## interstitial hydrogen in amorphous indium gallium oxide (In:Ga = 1:2), mean over sites
DFT-r2SCAN results
remark: a learned potential made the glass; probably too shallow; leaves out levels buried in the valence band, so may be too shallow
E_KS − E_CBM for the occupied H level, q = -1: -1.52 eV

## hydrogen interstitial (H_i) in a-In-Ga-Zn-O with In:Ga:Zn = 1:1:4, mean over sites
DFT-HSE06 results
remark: a learned potential made the glass; probably too shallow; leaves out levels buried in the valence band, so may be too shallow
E_KS − E_CBM for the occupied H level, q = -1: -1.98 eV

## interstitial hydrogen in amorphous indium gallium oxide (In:Ga = 3:1), mean over sites
DFT-HSE06 results
remark: a learned potential made the glass; probably too shallow; leaves out levels buried in the valence band, so may be too shallow; some of its traps are shallow in r2SCAN, and may ionise in a larger cell
E_KS − E_CBM for the occupied H level, q = -1: -1.68 eV